Computed values

According to PBEsol, orthorhombic WMoIr2Co4 [No. 38] has an a-axis lattice constant of 4.145 angstrom, a lattice parameter b of 5.266 angstrom, a unit-cell edge length c of 9.054 angstrom, a ρ_calc of 15.12 g/cm3, a mean nearest-neighbour (NN) spacing of 2.538 angstrom and a shortest bond length from Ir to its first coordination sphere of 2.539 angstrom.
According to PBE, rhombohedral Ag3Au3Sn2 [No. 160] has an electronic density of states near the Fermi level (within about 0.2 eV) of 0.217 states/eV per atom.